[rVV10] Ti2Sn3S4Se6 [Cm]: theoretical minimum direct band gap = 0.548 eV
[HISS] TlInTiF6 (thallium indium titanium fluoride) [Cm]: theoretical minimum direct band gap = 3.945 eV
[HISS] LiC2HO2(110) slab [P-1], film thickness 8.9 Å: theoretical minimum direct band gap = 5.442 eV
[r2SCAN] Ba2YO3F [P4/nmm], (100) surface, 6.5 Å film: theoretical minimum direct band gap = 2.746 eV
[SOGGA] LiCaAs (lithium calcium arsenide), film with its surfaces parallel to the (001) planes, roughly 8 Å in thickness, outermost Ca sites occupied by Ba: theoretical minimum direct band gap = 0.471 eV
[HISS+SOC] Tl2HgSnTe4 (thallium mercury tin telluride) [I-42m], (100) surface, film thickness 16.8 Å: theoretical minimum direct band gap = 1.133 eV
[HISS+SOC] Ba4Bi2S (barium bismuth sulfide) [C2/m]: theoretical minimum direct band gap = 0.604 eV
[HSE12s] Hf2SnS6 [P-31m], sheet, 2 layers: theoretical minimum direct band gap = 2.062 eV
[HISS] CdGeTeO6(11-20) slab [P312], film thickness 5.1 Å: theoretical minimum direct band gap = 3.986 eV
[HLE16] Ba2Ag2S2Se(001) slab [C2/m], film thickness 11.9 Å: theoretical minimum direct band gap = 2.632 eV
[GLLB-SC] Hf2ZrS2Se4 [C2/m], sheet, 1 layer: theoretical minimum direct band gap = 1.604 eV
[HSE06] ordered Ga0.4Al0.6P0.2As0.8(010) slab [Imm2], film thickness 8.0 Å: theoretical minimum direct band gap = 2.240 eV
[AM05] intermetallic BaMg2Bi2(101) slab [I4/mmm], film thickness 4.4 Å: theoretical minimum direct band gap = 1.008 eV
[r²SCAN+rVV10] LaPbSbO6(11-20) slab [P312], film thickness 10.9 Å: theoretical minimum direct band gap = 2.239 eV
[r2SCAN] RbScGeBr6(11-20) slab [P312], film thickness 10.5 Å: theoretical minimum direct band gap = 2.947 eV
[HISS] CsVCl6 (cesium vanadium chloride) [F-43m], (110) surface, film thickness 17.7 Å: theoretical minimum direct band gap = 2.518 eV
[HSE06@PBE] ordered Sn0.5Si0.5O2 [Cmmm]: theoretical minimum direct band gap = 4.127 eV
[PBEsol] SrTiO3 (strontium titanium trioxide) [P21/m], (100) surface, film thickness 10.8 Å: theoretical minimum direct band gap = 3.401 eV; vs measured: bulk SrTiO3 (cubic perovskite, Pm-3m): smallest direct gap = 3.75 eV (Γ-Γ)
[r²SCAN+D3(BJ)] CaS2C2O6F6 [R-3], two-dimensional (2D) nanosheet, 2-layer slab: theoretical minimum direct band gap = 7.487 eV
[PBE0@PBE] 1T-HfS2 [P-3m1]: theoretical minimum direct band gap = 3.614 eV
[HISS] Ba2CdAsBi(110) slab [Cmc21], film thickness 18.3 Å: theoretical minimum direct band gap = 0.922 eV
[N12-SX] InGa3Al2P6 [C2], (100) surface, 11.7 Å film: theoretical minimum direct band gap = 1.969 eV
[optB88-vdW] B3NPAs(010) slab [Cm], film thickness 8.9 Å: theoretical minimum direct band gap = 1.426 eV
[HSE06+D3(BJ)] GaAlSe3 (gallium aluminum selenide) [C2/m], two-dimensional (2D) nanosheet, 2-layer slab: theoretical minimum direct band gap = 2.521 eV, directionally averaged hole effective mass (harmonic mean) = 2.152 mₑ
[rVV10] InGa3TeSe3 [Cm] (remark: doubtful: the gap is so narrow that the bands may be crossed or inverted): theoretical minimum direct band gap = 0.190 eV
[HSE06] Tl2GeF6 (thallium hexafluorogermanate) [P-3m1]: theoretical minimum direct band gap = 5.989 eV
[HSE06] Y2CF2, (11-20) film, about 7 Å thick (on the ordered crystal's own axes), with Lu for the outermost Y: theoretical minimum direct band gap = 1.945 eV
[PBEsol] In2AlAs3 (indium aluminum arsenide) [C2221]: theoretical minimum direct band gap = 0.347 eV
[HISS] MgTl2Cl4 [C2/m], (010) surface, 9.5 Å film: theoretical minimum direct band gap = 4.910 eV
[r2SCAN] BaCaCdAs2 [Cmc21], (110) surface, 8.6 Å film: theoretical minimum direct band gap = 1.123 eV
[LDA] CaAg2S2 [P-3m1], (10-11) surface, 9.5 Å film: theoretical minimum direct band gap = 1.036 eV
[HSEsol+SOC] InGa3PAs3 [R3m], (11-20) surface, 8.1 Å film: theoretical minimum direct band gap = 1.870 eV